DFT results

Substitutional Ge on the Si site in 4H-silicon carbide (4H, Si(h) site, neutral defects at 1×10²⁰ cm⁻³, directionally averaged) was studied in r2SCAN + T-matrix and Boltzmann transport (remark: this method missed its lab check), where its suppression of the phonon thermal conductivity at room temperature equals 48 % and its additional thermal resistivity at room temperature equals 2.1 m K/kW.
V on Zn's site in wurtzite ZnO (space group P63mc) (charge +3, no free-carrier scattering, 1e20 defects/cm³, averaged over directions) was studied in PBEsol (partly with r2SCAN force constants) + T-matrix and Boltzmann transport (remark: the same calculation in r2SCAN missed its lab check on dopants that give free carriers; the defect's scattering is probably a little low), where its suppression of the phonon thermal conductivity at room temperature equals 45 % and its additional thermal resistivity at room temperature equals 18 m K/kW.
Within r2SCAN + T-matrix and Boltzmann transport, substitutional Sc on the Al site in corundum (alumina) (charge state 0, defect concentration 1×10²⁰ cm⁻³, orientational average) (remark: this method missed its lab check) is found to have a suppression of the phonon thermal conductivity at room temperature of 13 % and an additional thermal resistivity at room temperature of 3.6 m K/kW.
Within r2SCAN + T-matrix and Boltzmann transport, V_O in rhombohedral indium gallium zinc oxide (ZnInGaO4) (space group R3m, #160) (1×10^20 uncharged defects per cm³ at O positions with 1 Ga and 3 In in the first shell, ordered lattice, mean over all directions) (remark: this method missed its lab check; the real, disordered material conducts heat much less well; probably a little high, from the phonon mesh; a lower structure may have been missed; this charge state may not be the stable one) is found to have a suppression of the phonon thermal conductivity at room temperature of 28 % and an additional thermal resistivity at room temperature of 15 m K/kW.
Zn in an interstitial position in aluminum nitride (AlN) (q = +2, defect density 1×10²⁰ cm⁻³, without phonon-carrier scattering, orientational average) was studied in PBEsol (partly with r2SCAN force constants) + T-matrix and Boltzmann transport (remark: the same calculation in r2SCAN missed its lab check on dopants that give free carriers; the defect's scattering is probably a little low), where its suppression of the phonon thermal conductivity at room temperature equals 65 % and its additional thermal resistivity at room temperature equals 6.0 m K/kW.
Within r2SCAN + T-matrix and Boltzmann transport, Ni in an interstitial position in monoclinic hafnium oxide (q = +2, defect density 1×10²⁰ cm⁻³, without phonon-carrier scattering, orientational average) (remark: this method missed its lab check on dopants that give free carriers; the defect's scattering is probably a little low; the host's anharmonic force constants fit less well than usual) is found to have a suppression of the phonon thermal conductivity at room temperature of 14 % and an additional thermal resistivity at room temperature of 12 m K/kW.
Substitutional Li in silicon (Si) (defect charge -1, spin moment 2 μ_B, concentration 1·10²⁰ cm⁻³, neglecting scattering by free electrons and holes) was studied in r2SCAN + T-matrix and Boltzmann transport (remark: this method missed its lab check on dopants that give free carriers; leaves out scattering by the defect's spin or reorientation; rough, as its electronic state depends on the k-points; rough, as an atom is too loosely held to be harmonic), where its suppression of the phonon thermal conductivity at room temperature equals 73 % and its additional thermal resistivity at room temperature equals 17 m K/kW.
Within r2SCAN + T-matrix and Boltzmann transport, substitutional K on the Mg site in magnesium oxide (MgO) (defects of charge -1 at 1 × 10²⁰ cm⁻³, no scattering by free electrons or holes) (remark: this method missed its lab check on dopants that give free carriers; the defect's scattering is probably a little low) is found to have a suppression of the phonon thermal conductivity at room temperature of 21 % and an additional thermal resistivity at room temperature of 5.0 m K/kW.
Within HSE06 (partly with r2SCAN force constants) + T-matrix and Boltzmann transport, Mo on Ga's site in zinc-blende GaAs (space group F-43m) (charge -1, no free-carrier scattering, 1e20 defects/cm³) (remark: the same calculation in r2SCAN missed its lab check on dopants that give free carriers; the defect's scattering is probably a little low; the change in the bonds probably reaches beyond the atoms calculated; from a small supercell, whose images affect the defect strongly) is found to have a suppression of the phonon thermal conductivity at room temperature of 17 % and an additional thermal resistivity at room temperature of 4.5 m K/kW.
Within PBEsol (partly with r2SCAN force constants) + T-matrix and Boltzmann transport, substitutional Ge on the P site in zinc-blende boron phosphide (space group F-43m, #216) (defects of charge -1 at 1 × 10²⁰ cm⁻³, no scattering by free electrons or holes) (remark: the same calculation in r2SCAN missed its lab check on dopants that give free carriers) is found to have a suppression of the phonon thermal conductivity at room temperature of 60 % and an additional thermal resistivity at room temperature of 3.0 m K/kW.
Within PBEsol (partly with r2SCAN force constants) + T-matrix and Boltzmann transport, Nb on Ga's site in β-Ga2O3 (space group C2/m) (octahedral Ga site, charge +2, no free-carrier scattering, 1e20 defects/cm³, averaged over directions) (remark: the same calculation in r2SCAN missed its lab check on dopants that give free carriers; the defect's scattering is probably a little low; probably a little high, from the phonon mesh) is found to have a suppression of the phonon thermal conductivity at room temperature of 19 % and an additional thermal resistivity at room temperature of 14 m K/kW.
V_C in diamond (carbon) (defects of charge +2 at 1 × 10²⁰ cm⁻³, no scattering by free electrons or holes) was studied in HSE06 (partly with r2SCAN force constants) + T-matrix and Boltzmann transport (remark: the same calculation in r2SCAN missed its lab check on dopants that give free carriers; from a small supercell, whose images affect the defect strongly; a lower structure may have been missed; this charge state may not be the stable one), where its suppression of the phonon thermal conductivity at room temperature equals 73 % and its additional thermal resistivity at room temperature equals 1.0 m K/kW.
Within HSE06 (partly with r2SCAN force constants) + T-matrix and Boltzmann transport, substitutional B on the Ga site in gallium antimonide (GaSb) (N_defect = 1E+20 cm-3, zero defect charge) (remark: the same calculation in r2SCAN missed its lab check) is found to have a suppression of the phonon thermal conductivity at room temperature of 29 % and an additional thermal resistivity at room temperature of 10 m K/kW.
Within HSE06 (partly with r2SCAN force constants) + T-matrix and Boltzmann transport, H on As's site in cubic BAs (space group F-43m) (neutral, H relaxed off the site, 1e20 defects/cm³) (remark: the same calculation in r2SCAN missed its lab check; from a small supercell, whose images affect the defect strongly) is found to have a suppression of the phonon thermal conductivity at room temperature of 94 % and an additional thermal resistivity at room temperature of 9.0 m K/kW.
Substitutional Se on the Ge site in zinc-blende GeSi (ordered cell, 1 × 10²⁰ defects per cm³, each with charge +1 and 1 unpaired spin, no phonon scattering by free carriers) was studied in r2SCAN + T-matrix and Boltzmann transport (remark: this method missed its lab check on dopants that give free carriers; leaves out scattering by the defect's spin or reorientation; the real, disordered material conducts heat much less well), where its suppression of the phonon thermal conductivity at room temperature equals 69 % and its additional thermal resistivity at room temperature equals 18 m K/kW.
Within r2SCAN + T-matrix and Boltzmann transport, substitutional Cu on the In site in c-indium oxide (S6 site of the In sublattice, net charge +2, 1x10^20 defects per cm^3, ignoring scattering by free electrons and holes) (remark: this method missed its lab check on dopants that give free carriers; the defect's scattering is probably a little low; sensitive to a small gap between the defect's levels) is found to have a suppression of the phonon thermal conductivity at room temperature of 10 % and an additional thermal resistivity at room temperature of 8.2 m K/kW.
Substitutional S on the N site in gallium nitride (GaN) (q = +1, defect density 1×10²⁰ cm⁻³, without phonon-carrier scattering, orientational average) was studied in r2SCAN + T-matrix and Boltzmann transport (remark: this method missed its lab check on dopants that give free carriers; the defect's scattering is probably a little low), where its suppression of the phonon thermal conductivity at room temperature equals 33 % and its additional thermal resistivity at room temperature equals 2.0 m K/kW.
Within HSE06 (partly with r2SCAN force constants) + T-matrix and Boltzmann transport, substitutional Al on the Ga site in gallium phosphide (GaP) (N_defect = 1E+20 cm-3, zero defect charge) (remark: the same calculation in r2SCAN missed its lab check) is found to have a suppression of the phonon thermal conductivity at room temperature of 27 % and an additional thermal resistivity at room temperature of 3.2 m K/kW.
Substitutional Mg on the Al site in aluminum arsenide (AlAs) (defects of charge -1 at 1 × 10²⁰ cm⁻³, no scattering by free electrons or holes) was studied in PBEsol (partly with r2SCAN force constants) + T-matrix and Boltzmann transport (remark: the same calculation in r2SCAN missed its lab check on dopants that give free carriers; the defect's scattering is probably a little low), where its suppression of the phonon thermal conductivity at room temperature equals 38 % and its additional thermal resistivity at room temperature equals 8.6 m K/kW.
As in an interstitial position in cubic boron nitride (BN) (space group F-43m, #216) (defects of charge +3 at 1 × 10²⁰ cm⁻³, no scattering by free electrons or holes) was studied in HSE06 (partly with r2SCAN force constants) + T-matrix and Boltzmann transport (remark: the same calculation in r2SCAN missed its lab check on dopants that give free carriers; the defect's scattering is probably a little low), where its suppression of the phonon thermal conductivity at room temperature equals 73 % and its additional thermal resistivity at room temperature equals 3.1 m K/kW.
Within r2SCAN + T-matrix and Boltzmann transport, substitutional O on the P site in indium phosphide (InP) (charge-neutral paramagnetic centers with 1 unpaired electron, N_def = 1×10^20 cm^-3) (remark: this method missed its lab check; leaves out scattering by the defect's spin or reorientation) is found to have a suppression of the phonon thermal conductivity at room temperature of 35 % and an additional thermal resistivity at room temperature of 8.3 m K/kW.
Within PBEsol (partly with r2SCAN force constants) + T-matrix and Boltzmann transport, substitutional Mg on the Be site in wurtzite beryllium oxide (space group P63mc, #186) (q = -2, defect density 1×10²⁰ cm⁻³, without phonon-carrier scattering, orientational average) (remark: the same calculation in r2SCAN missed its lab check on dopants that give free carriers; the defect's scattering is probably a little low) is found to have a suppression of the phonon thermal conductivity at room temperature of 74 % and an additional thermal resistivity at room temperature of 7.6 m K/kW.